DFT results

- Be3Al2Si6O18 (P6/mcc): r2SCAN field gradient Vzz (Be) 0.37 ×10²¹ V/m², field gradient's asymmetry (Be) 0.01, quadrupole coupling size (Be) 0.474 MHz, highest NQR line (Be) 0.237 MHz, field gradient Vzz (Al) 0.74 ×10²¹ V/m², field gradient's asymmetry (Al) 0.00
- monoclinic Ge2 Pd8 Si1 (No. 12): r2SCAN resistivity times mean free path along worst axis 21.5 ×10⁻¹⁶ Ω m²
- tetragonal Cr1 Mn1 Pd14 (No. 123): r2SCAN resistivity times mean free path along worst axis 10.0 ×10⁻¹⁶ Ω m², spin polarisation of current -3 %
- orthorhombic S1 Te2 Y1 (No. 63): r2SCAN+rVV10 permittivity at 633 nm (ε1) -4.9, permittivity at 633 nm (ε2) 2.7
- monoclinic Ir1 P4 (No. 14): r2SCAN states at Fermi level with spin-orbit coupling 0.14 per eV per atom, cohesive energy with spin-orbit coupling 4.47 eV/atom
- tetragonal Ag1 In3 (No. 123): r2SCAN interband ε2 (0.5 eV) 75, interband ε2 (0.75 eV) 101, interband ε2 (1 eV) 75, interband ε2 (1.25 eV) 43, interband ε2 (1.5 eV) 33, interband ε2 (2 eV) 15
- tetragonal Ga1 Hf2 Pt9 (No. 123): r2SCAN electrons per atom (filled shells, Hf 5d) 2.9, band centre from the Fermi level (filled shells, Hf 5d) -3.99 eV, electrons per atom (filled shells, Pt 5d) 8.9, band centre from the Fermi level (filled shells, Pt 5d) -3.65 eV, electrons per atom (filled shells, Ga 4s) 1.3, band centre from the Fermi level (filled shells, Ga 4s) -6.93 eV
- monoclinic Cd1 Cl2 F2 In2 (No. 12): r2SCAN+rVV10 shifted to the HSE06 gap refractive index at long wavelengths 2.08, electronic permittivity 4.32, refractive index at 589 nm 2.21, birefringence at long wavelengths 0.173, birefringence at 589 nm 0.254, Abbe number 10
- Fe3AuO (Cmcm): r2SCAN shear modulus 57.0 GPa, Young's modulus 153 GPa, Poisson ratio 0.34, density 10.1 g/cm³, hydrostatic bulk modulus 160 GPa, universal anisotropy index 0.51
- CsIrPbH6 (P3m1): r2SCAN+SOC valence spin splitting 150 meV, conduction spin splitting 70 meV, conduction spin splitting coefficient α 0.58 eV Å
- trigonal Au1 Sb4 Te7 (No. 164): r2SCAN+rVV10 states at Fermi level with spin-orbit coupling 0.30 per eV per atom
- α-VIr (Cmmm): r2SCAN field gradient Vzz (V) -3.84 ×10²¹ V/m², field gradient's asymmetry (V) 0.23, quadrupole coupling size (V) 4.83 MHz, highest NQR line (V) 1.03 MHz
- monoclinic As1 O6 Tl1 V1 (No. 5): HSE06 theoretical least direct gap 2.10 eV
- orthorhombic Cs2 Ni3 S4 (No. 69): HSE06 theoretical least direct gap 2.80 eV, theoretical band gap with spin-orbit coupling 2.41 eV
- tetragonal Mn1 O6 Sr2 Ti1 (No. 123): HSE06 sizes of the largest moments within atomic spheres (Mn) 2.57 μB
- triclinic C13H10F2N2O3 (No. 2): r2SCAN+rVV10 electron density of states mass 5.3 m_e, effective density of conduction states at 300 K 3.1e+20 per cm³, distance to the next conduction band 0.05 eV, hole mass 19 m_e, hole density of states mass 14 m_e, effective density of valence states at 300 K 1.3e+21 per cm³
- triclinic Bi1 Cl8 K1 Mn2 (No. 2): HSE06 theoretical least direct gap 4.14 eV, theoretical band gap with spin-orbit coupling 3.18 eV
- VCuGa2 (P4/mmm): r2SCAN elastic constant (C11) 229 GPa, elastic constant (C12) 76.6 GPa, elastic constant (C13) 89.7 GPa, elastic constant (C33) 215 GPa, elastic constant (C44) 93.1 GPa, elastic constant (C66) 97.2 GPa
- orthorhombic Ca2 P3 Rh3 (No. 71): r2SCAN volume 16.8 Å³/atom
- tetragonal C1 N1 Zr4 (No. 109): r2SCAN mean interband ε2 from 800 to 2500 nm 22
- triclinic Br8 Cs1 H2 Pu1 (No. 2): r2SCAN+rVV10 electron density of states mass 22 m_e, effective density of conduction states at 300 K 2.7e+21 per cm³, distance to the next conduction band of its spin 0.10 eV, hole mass 6.3 m_e, hole density of states mass 7.8 m_e, effective density of valence states at 300 K 5.5e+20 per cm³
- BaP5 (P21/m): r2SCAN+rVV10 plasma frequency 1.92 eV, rms Fermi velocity 3.21 ×10⁵ m/s, resistivity times mean free path 46.1 ×10⁻¹⁶ Ω m², lowest plasma frequency 0.96 eV, highest plasma frequency 2.76 eV, resistivity times mean free path along best axis 25.1 ×10⁻¹⁶ Ω m²
- orthorhombic Cs1 K1 Sb1 Tl1 (No. 38): r2SCAN+rVV10 hole mass (along c) 0.51 m_e, hole mass (along a) 0.99 m_e, hole mass (along b) 2.4 m_e
- monoclinic Mn1 Ni1 Se4 (No. 10): r2SCAN+rVV10 shear modulus 21.5 GPa, Young's modulus 56.0 GPa, Poisson ratio 0.30, density 6.08 g/cm³, hydrostatic bulk modulus 38.9 GPa, universal anisotropy index 4.2